{"compound": "monoclinic silver gold fluoride AgAuF8", "space_group": "C2/m", "method": "DFT-PBE", "net moment [μB/atom]": 0.00}
{"compound": "tetragonal rubidium manganese nitride RbMn2N2", "space_group": "I4/mmm", "method": "DFT-r2SCAN", "net moment [μB/atom]": 0.00}
{"compound": "monoclinic BaSi3P2Se4", "space_group": "P2_1", "method": "r²SCAN+rVV10", "net moment [μB/atom]": 0.00}
{"compound": "tetragonal cerium thorium oxide CeThO4", "space_group": "P4/nmm", "method": "DFT-r2SCAN", "net moment [μB/atom]": 0.00}
{"compound": "Hf5Ir3C", "space_group": "P63/mcm", "method": "DFT-r2SCAN", "net moment [μB/atom]": 0.00}
{"compound": "tetragonal strontium manganese iron oxide Sr2MnFeO5", "space_group": "I4mm", "method": "DFT-r2SCAN", "net moment [μB/atom]": 0.00}
{"compound": "trigonal Ta3Hf2C3F", "space_group": "P-3m1", "method": "r²SCAN+rVV10", "net moment [μB/atom]": 0.00}
{"compound": "monoclinic potassium strontium tin iodide K2SrSnI6", "space_group": "P2_1/m", "method": "DFT-r2SCAN", "net moment [μB/atom]": 0.00}
{"compound": "C15 V2Ta", "method": "DFT-r2SCAN", "net moment [μB/atom]": 0.00}
{"compound": "SrZnSiO4", "space_group": "P1", "method": "DFT-PBE", "net moment [μB/atom]": 0.00}
{"compound": "trigonal hafnium molybdenum oxide HfMo2O8", "space_group": "P-3m1", "method": "r²SCAN+D4", "net moment [μB/atom]": 0.00}
{"compound": "BaMg2Sb2", "space_group": "I4/mmm", "method": "HSEsol", "net moment [μB/atom]": 0.00}